DFT results

wurtzite AlN (space group P63mc), B on Al's site next to Sc on Al's site, charge -1, spin 1/2, about C1 symmetry, nucleus: Sc with 5 N at 2.08 to 2.86 Å, part of the defect and with the most spin by DD-PBE0 on HSE06 geometries (remark: not checked against measurements) → CQ(⁴⁵Sc) -22.7 MHz